Sc2NO (space group C2/m) by DFT (r2SCAN) → calculated energy band gap 0.00 eV
Ti3Ru4Ir (space group R-3m, no. 166) by hybrid DFT (HSE06) → calculated energy band gap 0.00 eV
Ga2AlAsSb2 (space group Imm2) by r2SCAN+rVV10+SOC → calculated energy band gap 0.41 eV
InGa5PSb5 (space group Pmm2, no. 25) by DFT (LDA) → calculated energy band gap 0.00 eV
ordered Ta3Te1.5S0.5 (space group Amm2, no. 38) by HSE06+D3(BJ) → calculated energy band gap 0.00 eV
Sc2In3Ga3N8 (space group P3m1, no. 156) by TASK → calculated energy band gap 1.42 eV
ordered AlP0.5As0.5 (space group P3m1, no. 156), external pressure of 1 GPa by DD-PBE0 → calculated energy band gap 2.31 eV
dicopper tin trisulfide (Cu2SnS3) (space group Imm2, no. 44), +2% biaxial strain parallel to (001), zero out-of-plane strain by hybrid DFT (HSE06) (remark: doubtful) → calculated energy band gap 0.52 eV
RuCoAl (space group Cmcm, no. 63) by hybrid DFT (HSE06) → calculated energy band gap 0.00 eV
PbGeSi (space group P-1, no. 2) by hybrid DFT (HSE06) → calculated energy band gap 0.00 eV
SrHg3F8 (space group Pm-3m) by TASK → calculated energy band gap 3.50 eV
Fe6BSi2 (space group P-62m) by HISS → calculated energy band gap 0.00 eV
Mg2Bi3As (space group C2) by HSEsol+SOC → calculated energy band gap 0.24 eV
TiAu3 (space group P4/mmm, no. 123) by hybrid DFT (HSE06) → calculated energy band gap 0.00 eV
Ba3Sr3Zn2 (space group Immm) by r2SCAN+SOC → calculated energy band gap 0.00 eV
YB (space group P21/m, no. 11) by r2SCAN+D3(BJ) → calculated energy band gap 0.00 eV
NiCu4 (space group I4/m, no. 87), biaxial ε_∥ = +2.4%, (001) plane by DFT-PBEsol → calculated energy band gap 0.00 eV [measured: unstrained Cu0.8Ni0.2 (alloy): band gap 0 eV (metallic, no gap)]
NbW5Ta2 (space group I4/mmm), on the lattice of NbW5Mo2 by DFT-PBEsol → calculated energy band gap 0.00 eV
tetragonal yttrium dicarbide (space group I4/mmm, no. 139), +2% biaxial strain parallel to (001), zero out-of-plane strain by HISS → calculated energy band gap 0.00 eV [measured: unstrained YC2 (CaC2 type (C11a), body-centred tetragonal, I4/mmm): band gap 0 eV (a metal, no gap)]
TiSnS2Te2 (space group P3m1) by r2SCAN+D3(BJ)+SOC → calculated energy band gap 0.00 eV
K4HgSb2 (space group R-3m) by DD-r2SCANH → calculated energy band gap 1.94 eV
SrBi2Ga2O7 (space group R32, no. 155), in the unit cell of SrBi2Al2O7 by DD-r2SCANH → calculated energy band gap 5.47 eV
wurtzite beryllium selenide, biaxial ε_∥ = +1.5%, (11-20) plane by mBEEF → calculated energy band gap 3.94 eV [measured: unstrained BeSe (F-43m): band gap 4.2 eV]
Sr2AuCu (space group R3m, no. 160) by vdW-DF-cx → calculated energy band gap 0.00 eV